Calculated properties

Within DFT-r2SCAN, a Zn atom (bonded to 4 O; 3.59 Å from the defect) at interstitial H (charge +1; as a hydroxyl; nearest metals Zn at 2.4 Å, Ga at 2.5 Å, Ga at 2.5 Å, In at 2.6 Å and In at 3.0 Å) in low-density amorphous InGaZnO₄ (5.53 g/cm³) (remark: not checked against measurements; a learned potential made the glass; without the cell's charged background, about 0.2 eV higher per unit of positive charge; with the core hole its sign may differ) is found to have a Zn 1s binding energy shift without final-state effects, relative to the Zn average in the defect-free film of 0.06 eV and a change in the atom's initial-state Zn 1s binding energy on introducing the defect of 0.09 eV.